Computed values

* InGa4N2As3 [R3m], uniaxial ε_[11-20] = +2.4%, ε_⊥ = 0: PET-MAD-S 1.6 (machine-learned potential) energy relative to the unstrained cell 3.759 meV/atom, uniaxial stress, positive in tension 2.582 GPa
* Cs2GeClBr3 [Immm], -3% biaxial strain parallel to (001): hybrid DFT (HSE06) calculated smallest direct gap 1.661 eV, hole mass (harmonic mean over directions) 0.157 m_e, energy relative to the unstrained cell 10.33 meV/atom, mean in-plane stress, positive in tension -1.530 GPa
* Co4CuIn3 [P4/mmm]: DFT (LDA) (remark: doubtful: it includes the strain energy of another functional's geometry) formation energy 0.16 eV/atom
* Cd5HgS5Te [P3m1]: Stillinger-Weber (force field) shear modulus (Hill average) 33.05 GPa, Young's modulus (Hill average) 83.74 GPa, elastic constant C11 106.4 GPa, elastic constant C12 39.01 GPa, elastic constant C13 34.56 GPa, elastic constant C33 109.6 GPa
* Mn2GeAl [P4/mmm]: hybrid DFT (HSE06) net magnetic moment 1.54 μB/atom
* Ag2InSbSe4 [Cmme]: DFT (r2SCAN) volume 23.2 Å³/atom
* Sb2Si3S9 [P63/m], +2% biaxial strain in the (0001) plane, other dimensions held: rev-vdW-DF2 calculated band gap 1.87 eV
* MgBeZn4S6 [Cm], uniaxial strain ε = +1% along [100]: G0W0+BSE refractive index at 589 nm with excitons 2.410
* sulphur dioxide [Fm-3m]: r2SCANh calculated band gap 0.56 eV
* TiCo7 [P-6m2]: MACE-MPA-0 (machine-learned potential) bulk modulus 179 GPa
* AgCuCdSiTe4 [I-4], +0.8% biaxial strain parallel to (001): hybrid DFT (HSE06) lattice constant a 6.309 Å, lattice constant c 12.10 Å, density 5.669 g/cm³, mean distance to the nearest neighbour 2.621 Å, shortest distance from Ag to its first shell of neighbours 2.782 Å, longest distance from Ag to its first shell of neighbours 2.782 Å
* MoPdTe4 [P21/c]: LAK density of states within about 0.4 eV of the Fermi level 0.581 states/eV per atom